Simulation summary

Within DFT (r2SCAN), an interstitial nitrogen atom in diamond cubic silicon (space group No. 227) (charge +1, C2v symmetry, local vibrational mode: the 2nd highest of 2) is found to have a harmonic vibrational frequency of 811 cm^-1, a harmonic vibrational frequency (64-site supercell, single k-point) of 820 cm^-1 and a localised-mode wavenumber in the harmonic approximation for ¹⁵N rather than ¹⁴N on the defect's N site of 789 cm^-1.
Within PBEsol at r2SCAN's lattice, Hf on Si's site next to interstitial H in α-quartz SiO2 (space group P3221) (charge -1, C1 symmetry, local vibrational mode: the 3rd highest of 4, in a phonon gap) (remark: its lab check passed, but had no case like this) is found to have a harmonic vibrational frequency (72-site supercell, single k-point) of 947 cm^-1.
Within rev-vdW-DF2, the band of the torsion of OH bonded to Hf (3 modes per cell) on OH-covered monoclinic HfO₂(1̄11) (2.3 terminal OH nm⁻², 2.3 bridging OH nm⁻²) (computational cell 1.3 nm² in area) (remark: such values missed their lab check in r2SCAN+rVV10) is found to have an intensity-weighted centroid of the harmonic frequencies of 531 cm^-1.
Ta on Zr's site next to interstitial H in monoclinic ZrO2 (space group P21/c) (charge 0, C1 symmetry, local vibrational mode: the highest of 3, mainly a stretch of Ta-H) was studied in HSE06 at r2SCAN's lattice, where its harmonic vibrational frequency equals 1909 cm^-1.
An oxygen–titanium defect pair (Oᵢ–Ti_{Si}) in 4H-silicon carbide (4H polytype, charge 0, Cs symmetry, local vibrational mode: the 2nd highest of 2, in a phonon gap) was studied in DFT (r2SCAN) (remark: its lab check passed, but had no case like this; the structure may be metastable in r2SCAN), where its harmonic vibrational frequency equals 681 cm^-1, its ¹⁸O-labelled mode wavenumber in the harmonic approximation (label replacing the ¹⁶O of the defect) equals 674 cm^-1 and its harmonic frequency with ¹³C replacing one ¹²C atom 1.40 Å from the defect's O equals 670 cm^-1.
The band of the symmetric Mo-F stretch of F bonded to Mo (mixed with the bend of OH bonded to two Al; one mode per cell) at the reacting site after the step O-H* + O-MoF5* → (O)2MoF4* + HF (earlier: MoF6 binds at O-H and loses F as HF) on hydroxylated α-Al₂O₃(0001) slab bearing 15.3 bridging OH per square nanometer of surface (computational cell 1.4 nm² in area) was studied in rev-vdW-DF2 (remark: such values missed their lab check in r2SCAN+rVV10; the product may have lower forms; less sure, as it couples to atoms that were held), where its harmonic frequency equals 603 cm^-1.
Within DFT (PBEsol), the band of the N-H stretch of NH bonded to three Ga (one mode per cell) at the reacting site after the step H2O(g) → OH* + H* (at two bonded surface atoms (bare Ga and bare N)) on clean GaN(10-10) (computational cell 1.3 nm² in area) (remark: the product may have lower forms) is found to have a harmonic frequency of 3355 cm^-1.
The band of the symmetric N-H stretch of weakly hydrogen-bonded NH2 bonded to Si (9 modes per cell) on β-Si₃N₄(0001) (NH₂: 6.0 nm⁻², NH: 6.0 nm⁻²) (computational cell 1.5 nm² in area) was studied in rev-vdW-DF2 (remark: such values missed their lab check in r2SCAN+rVV10), where its intensity-weighted centroid of the harmonic frequencies equals 3393 cm^-1.
Within rev-vdW-DF2, the band of the O-H stretch of hydrogen-bonded OH bonded to Ga (2 modes per cell) on hydroxylated β-Ga2O3(010), with 5.8 terminal OH and 5.8 bridging OH per nm² (1.4 nm² cell) (remark: such values missed their lab check in r2SCAN+rVV10) is found to have an intensity-weighted centroid of the harmonic frequencies of 3391 cm^-1.
The band of the bend of OH bonded to Ge (4 modes per cell) at the reacting site before the step O-H* + HfCl4 → O-HfCl3* + HCl on Ge(100)-(2×1) with 0.5 ML OH and 0.5 ML H (one of each on every dimer, OH all on one side of the row) (computational cell 1.3 nm² in area) was studied in rev-vdW-DF2, where its intensity-weighted centroid of the harmonic frequencies equals 916 cm^-1.
The band of the rock of CH3 bonded to C (mixed with the C-C stretch of CH3 bonded to C; one mode per cell) at the reacting site after the step EtSH → SEt* + H* (EtSH dissociates at a bond to H) on bare Co(0001) (0.8 nm² cell) was studied in rev-vdW-DF2 (remark: such values missed their lab check in r2SCAN+rVV10; the product may have lower forms), where its harmonic frequency equals 940 cm^-1.
Within rev-vdW-DF2, the band of the symmetric Si-C stretch of CH3 bonded to Si (one mode per cell) at the reacting site after the step O-H* + SiMe3(NMe2) → O-SiMe3* + HNMe2 on hydroxylated MgO(111), with 13.1 bridging OH per nm² (computational cell 0.9 nm² in area) (remark: such values missed their lab check in r2SCAN+rVV10; the product may have lower forms) is found to have a harmonic frequency of 595 cm^-1.
The band of the skeletal bend at CH bonded to two C (mixed with the skeletal bend at CH bonded to two C and Cu; the 4th highest in wavenumber of 5 such; one mode per cell) at the reacting site after the step aniline → NHPh* + H* (aniline dissociates at a bond to H) on bare Cu(111) (0.9 nm² cell) was studied in rev-vdW-DF2 (remark: such values missed their lab check in r2SCAN+rVV10; the product may have lower forms), where its harmonic frequency equals 607 cm^-1.